Q: What does r2SCAN+rVV10 give for ZnV2Te4 (I41/amd)?
A: The n(Zn 3d) per atom summed over filled states is 10, the centroid of the occupied Zn 3d PDOS (EF = 0) is -7.44 eV, the n(V 3d) per atom summed over filled states is 3.8, the centroid of the occupied V 3d PDOS (EF = 0) is -1.53 eV, the n(Te 5s) per atom summed over filled states is 1.8 and the centroid of the occupied Te 5s PDOS (EF = 0) is -11.32 eV.

Task: estimate the DFT-r2SCAN result for ScRhIrAl (F-43m).
Answer: n(Sc 3d) per atom summed over filled states 1.9, centroid of the occupied Sc 3d PDOS (EF = 0) -3.22 eV, n(Rh 4d) per atom summed over filled states 8.4, centroid of the occupied Rh 4d PDOS (EF = 0) -3.15 eV, n(Ir 5d) per atom summed over filled states 8.1 and centroid of the occupied Ir 5d PDOS (EF = 0) -3.28 eV

Q: What does DFT-r2SCAN give for Pd12InBi3 (No. 123)?
A: The n(Pd 4d) per atom summed over filled states is 9.3, the centroid of the occupied Pd 4d PDOS (EF = 0) is -2.93 eV, the n(In 5s) per atom summed over filled states is 1.2, the centroid of the occupied In 5s PDOS (EF = 0) is -6.12 eV, the n(In 5p) per atom summed over filled states is 1.9 and the centroid of the occupied In 5p PDOS (EF = 0) is -3.97 eV.

Q: What does DFT-r2SCAN give for Zr3Cu5Al6 (No. 59)?
A: The n(Zr 4d) per atom summed over filled states is 3.2, the centroid of the occupied Zr 4d PDOS (EF = 0) is -2.02 eV, the n(Cu 3d) per atom summed over filled states is 9.7, the centroid of the occupied Cu 3d PDOS (EF = 0) is -3.71 eV, the n(Al 3p) per atom summed over filled states is 2.5 and the centroid of the occupied Al 3p PDOS (EF = 0) is -3.28 eV.